Computed values

Formula; Space group; Case; Theory; Long-time d-shell moment in the paramagnet (maximum over sites) [μB]; Largest unscreened (instantaneous) d-shell local moment [μB]
Fe6PtNi; P4/mmm; P4/mmm atomic arrangement with 33% mixed pairs; PBEsol+DMFT; 2.112; 2.526